According to RPBE at r²SCAN's lattice, a Si substitutional on Hf adjacent to an interstitial H atom in ferroelectric orthorhombic hafnium oxide (charge +1, C1 symmetry, local vibrational mode: the 2nd highest of 2, a bend or wag of H across its bond to O) has a harmonic frequency of 1214 1/cm. According to r²SCAN with semicore states, an O atom (bonded to 3 Ga at 1.81 to 1.94 Å) in amorphous ternary oxide containing indium and gallium in a mole ratio of 1 to 1 (defect-free, quenched sample 2) (remark: such values missed their lab check; a learned potential made the glass) has an oxygen-17 quadrupolar coupling C_Q of 5.86 MHz. At the PBEsol + Landauer transport level, the (30-32) twin interface in WC-type MoP (remark: the same calculation in r2SCAN missed its lab check on pure metals' clean boundaries; its magnetic state is unsure) shows an areal resistance of 2.47 fΩ m², a R̄ of 62.4 % and a ballistic Landauer conductance per unit area of 0.2526 ×10¹⁵ S/m². According to optB88-vdW//r²SCAN+rVV10, the reaction [C6H5N]H* + Hf(NMe2)4 → [C6H5N]Hf(NMe2)3* + HNMe2 (Hf(NMe2)4 = tetrakis(dimethylamido)hafnium) at a full inhibitor layer of aniline (bound by aniline + OH* → C6H6N* + H2O; 3.9 per nm²) on amorphous Ta2O5 surface with an OH density of 4.7 nm⁻² (1.27 nm² cell) (remark: not checked against measurements; one patch of a glass that a learned potential made; the slab has a lower form) has a reaction energy from the separated reactants to the separated products of 0.22 eV. At the DD-r²SCAN level, substitutional C adjacent to an interstitial H atom in silicon (net spin 0 μB at charge +1 and 1 μB at charge 0) (remark: such values missed their lab check) shows an emission bandwidth at 0 K for electron capture by a center of charge +1 of 0.10 eV. According to RPBE//rev-vdW-DF2, SiI3N(C(CH3)(NCH3))(CH3)/Si-terminated NiSi2(111) (remark: the same calculation in rev-vdW-DF2 missed its lab check; a lower, chelated state may have been missed) has an E_ads (negative if bound) of 1.06 eV and a ΔEf (references: CH4(g), NH3(g), SiH4(g), HI(g), H2(g)) of 4.36 eV. At the LAK on r²SCAN geometries level, an O vacancy holding one H (charge 0; as H on metal; the missing O was bonded to 1 Ga and 3 Zn; nearest metals Zn at 1.5 Å, Ga at 2.1 Å, Zn at 2.6 Å, Zn at 3.1 Å and Ga at 3.2 Å) in a-InGaZnO (In:Ga:Zn = 1:3:6) (remark: not checked against measurements; a learned potential made the glass; this form is never the stable one in HSE06) shows an rms width of the whole ESR spectrum from In, Ga and H hyperfine coupling of 65.0 mT, a residual In, Ga and H hyperfine-induced ESR width without the dominant nucleus (SD of the full spectrum about its centre) of 41.6 mT and a spin-density participation ratio normalised to a cell of about 150 atoms of 0.053. According to LAK on r²SCAN geometries, an O atom (bonded to 2 In and 2 Zn at 1.96 to 2.32 Å) in amorphous InGaZnO4 of low density (4.75 g/cm³) (defect-free, quenched sample 4) (remark: such values missed their lab check; a learned potential made the glass) has an oxygen-17 quadrupolar coupling C_Q of -2.67 MHz. At the HSE06 on r²SCAN geometries level, an O atom (neighbours Ga at 1.82 Å (which has 3 O), Zn at 1.92 Å (4 O), In at 2.14 Å (6 O); 2.72 Å from the defect) at an O vacancy (charge +1; the missing O was bonded to 1 Ga and 3 Zn; nearest metals Ga at 1.6 Å, Zn at 2.0 Å, Zn at 2.1 Å, Zn at 2.3 Å and Zn at 3.3 Å) in a-InGaZnO (In:Ga:Zn = 1:1:2) (remark: not checked against measurements; a learned potential made the glass; this form is never the stable one in HSE06) shows an oxygen-17 isotropic hyperfine coupling (HFC) of -38.4 MHz, a principal ¹⁷O hyperfine coupling constant of smallest magnitude of -26.4 MHz, a ¹⁷O hyperfine coupling Ayy (intermediate-magnitude principal value) of -26.6 MHz and a principal ¹⁷O hyperfine coupling constant of largest magnitude of -62.2 MHz. According to r²SCAN ΔSCF on r²SCAN+rVV10 geometries, an O atom (bonded to H and O, and to Mo of the surface; donating an H bond to O) of intact adsorbed H2O2 on Mo(110) slab with a p(2×1) array of O adatoms in threefold-coordinated hollows (½ monolayer) (coverage 0.89 per nm²) (remark: at best metastable, as a reacted form is lower) has an O 1s core-electron binding energy (CEBE) from EF on a scale anchored to one measured line of 533.14 eV. At the r²SCAN ΔSCF on r²SCAN+rVV10 geometries level, a Ge atom (in GeH2; bonded to 2 H, and to 2 Ir of the surface) of reacted GeH4 (split into GeH2 (on Ir) and 2 × H (on Ir)) on 0.25 ML O(fcc)/Ir(111)-(2×2) (coverage 0.98 per nm²) (remark: its lab check passed, but had no case like this; a 3p hole stands in for the 3d one; other products may be lower) shows a Ge 3d5/2 core-electron binding energy (CEBE) from EF on a scale anchored to one measured line of 29.01 eV. At the B2GP-PLYP-D3(BJ)//ωB97X-D3(BJ) level, the polar dissociation of an isolated AuCl3 molecule to AuCl2⁺ and Cl⁻ by electron impact (remark: not checked against measurements; a ground state's spin is unsure) shows an Eth (thermochemical, 0 K) of 8.69 eV. According to ωB97M-V/SMD//B3LYP-D4, the second intermediate in the aqueous cleavage of the Ti-N bond of Ti(OH)3-NHTi(OH)3 (a cluster model of the oxidised surface of a nitride of Ti) by oxalic acid (3 further explicit waters, etchant at 1 mol/L, a path on which the metal first binds the new group; at this point: with the bond whole and a new group other than water on the metal) has a Ti(central)–N(leaving) Wiberg index of 0.47, an IAO-derived charge of the titanium center of 1.48 e and an intrinsic atomic orbital (IAO) charge of the departing nitrogen of -0.93 e. According to r²SCAN+SOC, Y3Ag3Ga8 (Immm) (r2SCAN structure, axes a < b < c) has a resistivity–mean free path product for transport along a, constant-λ approximation of 27.9 ×10⁻¹⁶ Ω m², a ρλ along the b axis at constant λ of 48.8 ×10⁻¹⁶ Ω m², a c-axis ρ₀λ figure of merit in the constant-mean-free-path approximation of 29.7 ×10⁻¹⁶ Ω m² and a ρ0λ from the directionally averaged conductivity in the constant-mean-free-path approximation of 33.3 ×10⁻¹⁶ Ω m². According to rev-vdW-DF2, the surface reaction Ti(NH2)F4(ads) → Ti(HF)(NH)F3(ads) on TiN(100) with N/Ti termination (remark: this method puts whole depositions too far uphill) has a ΔE of reaction with adsorbates at infinite separation of 1.62 eV. At the r2SCAN level, the Σ7 (321)[-111] symmetric tilt grain boundary in fcc Au shows a minimum Au-Au internuclear distance of 2.72 Å. According to LAK on r²SCAN geometries, an H atom (neighbours In at 1.85 Å (which has 5 O), In at 2.05 Å (5 O); nearest O at 2.83 and 2.91 Å) at an O vacancy holding one H (charge +1; as H on metal; the missing O was bonded to 3 In and 1 Zn; nearest metals In at 2.0 Å, In at 2.4 Å, In at 2.5 Å, Zn at 2.9 Å and In at 3.4 Å) in a-InGaZnO (In:Ga:Zn = 5:1:3) (remark: such values missed their lab check, which had only other elements; a learned potential made the glass; the structure isn't a minimum in HSE06) has a quadrupolar coupling C_Q(²H) of 0.061 MHz and an electric field gradient asymmetry parameter of 0.13. At the transition-state theory on ωB97M-V//r²SCAN+rVV10 level, the reaction O-H* + Ru(dmbd)(CO)3 → O-Ru(CO)3(dmbd·H)* (Ru(dmbd)(CO)3 = tricarbonyl(2,3-dimethylbutadiene)ruthenium) at a full inhibitor layer of (dimethylamino)trimethylsilane (bound by SiMe3(NMe2) + H* → SiC3H9* + C2H7N; 2.8 per nm²) on amorphous SiO2 surface with an OH density of 4.1 nm⁻² (1.45 nm² cell, gas at 10 Pa) (remark: not checked against measurements; a higher saddle may lie on the way; one patch of a glass that a learned potential made; the slab has a lower form; with estimated vibrations) shows a log10(r_net / s⁻¹) per site at 150 °C, competing reactions neglected of -39.6, a log10(r_net / s⁻¹) per site at 250 °C, competing reactions neglected of -32.7 and a log10(r_net / s⁻¹) per site at 350 °C, competing reactions neglected of -28.2. According to ωB97M-V/SMD//B3LYP-D4, the second transition state in the aqueous cleavage of the Al-O bond of Al(OH)F(H2O)-OAl(OH)2(H2O) (a cluster model of Al2O3) by F⁻ (3 further explicit waters, etchant at 1 mol/L, a path on which the metal first binds the new group; at this point: Al-O breaks) has an Al(central)–O(leaving) Wiberg index of 0.12, an IAO-derived charge of the aluminum center of 1.56 e and an intrinsic atomic orbital (IAO) charge of the departing oxygen of -0.93 e. According to RPBE//rev-vdW-DF2, the reaction Ru(CH2CHCHCH2)(PhEt)* → Ru(CH2CHCHCH2)* + PhEt* on Ru(10-11) (PhEt: ethylbenzene) (remark: this method puts whole depositions too far uphill) has a ΔE of reaction with adsorbates at infinite separation of -0.36 eV. According to PBEsol, wurtzite GaN with Sc on 25% of the cation sites ((0001) film at +1% biaxial strain, one quasi-random Ga36Sc12N48 cell, single domain) (remark: not checked against measurements) has a piezoelectric stress coefficient e33 of 1.77 C m⁻², a piezoelectric stress coefficient e31 of -0.45 C m⁻², a piezoelectric stress coefficient e15 of -0.21 C m⁻² and an effective piezoelectric stress coefficient e31,f of a clamped film of -1.29 C m⁻². According to DD-PBE0 on HSE06 geometries, antisite Si on the N sublattice adjacent to an interstitial H atom in beta-silicon nitride (No. 176) (charge -1, spin 1/2, on the N site with 3 Si at a mean 1.74 Å, about C1 symmetry, nucleus: Si with 4 N at 1.70 to 1.74 Å, 4.05 Å from the atom with the most spin) (remark: this charge is never the stable one) has a N↑ − N↓ in the atom's Voronoi cell of 0.005 electrons. According to ωB97M-V//PBE0-D3(BJ) in PySCF, the gas-phase reaction InH2(SMe) → InH + MeSH (remark: not checked against measurements) has a ΔH_rxn at 298 K of 87.2 kJ mol⁻¹. According to ωB97X-D3(BJ), the gas-phase insertion ZnCl2 + SiCl2 → Zn(SiCl3)Cl has a q_Hirshfeld(Zn) in the product of 0.45 e and a q_Hirshfeld(Si) in the product of 0.19 e. According to r²SCAN+rVV10, polar orthorhombic Pca2₁ HfO2 with a proton bound to O at the 180° domain wall on (100) (with the tetragonal pattern reversed and the polar layers in register, charge +1, defect at (0.25, 0.75, 0.25) of the non-polar parent's cell, 3-fold O site, one defect per 51 Å² of wall, wall moving with oxygen crossing the cation plane) (remark: not checked against measurements; uncorrected for its images' field, which can attract the wall) has a barrier to the wall stepping through the defect in the more favourable direction of 0.005 eV, an activation energy of the single wall step that crosses the defect, taken in the harder direction of 0.222 eV, an overall DW propagation barrier across the defect site (easier direction) of 0.452 eV and a largest overall uphill energy for the domain wall to get past the defect, harder of the two directions of 0.461 eV. According to DD-r²SCAN, an Ag substitutional on Ti in rutile titanium dioxide (No. 136) (net spin 1 μB at charge 0 and 0 μB at charge -1, in a metastable form at charge 0) (remark: the spin is unsure; depends on the cell's size; such values missed their lab check) has an emission bandwidth at 0 K for electron capture by a center of charge 0 of 0.55 eV. According to B2GP-PLYP-D3(BJ)//ωB97X-D3(BJ), gaseous Rh(PH3)⁻ (triplet, anion of: (phosphine)rhodium) (remark: the singlet is spin-contaminated, so the true gap is probably about twice this; a ground state's spin is unsure; more diffuse functions might bind the anion more) has a S–T gap E_singlet − E_triplet (without ZPVE) of 0.07 eV. According to HSE06, nitrogen incorporated in place of oxygen in an amorphous oxide of In, Ga and Zn in the atomic ratio 2:2:1 (mean over sites) (remark: a learned potential made the glass; not checked against measurements, and a related check on crystals missed; a single hole may be bound too weakly) has an effective U of the defect of 0.18 eV. At the HSE06-D3(BJ)//r²SCAN+rVV10 level, the etch step HF(g) → F (on 1 Zr) + H (on 1 O) (HF splitting its H-F bond, starting over Zr and O) on hydroxylated monoclinic ZrO2(-111), with 4.5 bridging OH per nm² (1.33 nm² cell) shows a theoretical pre-reaction bandgap of the thin slab with surface states of 5.54 eV, an E_HOMO (slab, before reaction, vs. vacuum) of -7.23 eV, an energy of the lowest unoccupied state of the initial slab, referenced to vacuum of -1.69 eV and a theoretical thin-slab band gap including surface states with the products adsorbed of 5.54 eV. According to ωB97M(2)//PBE0-D3(BJ), the gas-phase reaction La(OiPr)3 → La(OH)(OiPr)2 + propene (remark: not checked against measurements) has a ΔH‡_298K for a single step of 273.6 kJ mol⁻¹. According to PBEsol on r²SCAN+rVV10 geometries, a wurtzite AlN(0001) film sandwiched between two Rh(110) electrodes under short-circuit boundary conditions (8 cation planes thick, fcc Rh strained to fit the film, abrupt single-domain model) (remark: not checked against measurements) has an out-of-plane internal field E_int in the film (positive if parallel to the polarization) of -5.4 MV/cm. According to HSE06 on r²SCAN+rVV10 geometries, Pca21-phase HfO2 in which Si fills adjacent cation planes normal to a in turn, on 12.5% of the cation sites (stress-free, Hf28Si4O64 cell, lowest unconstrained path found for polarization reversal in 32 formula units) (remark: the saddle is unconfirmed) has a theoretical energy gap (at the transition state) of 5.81 eV.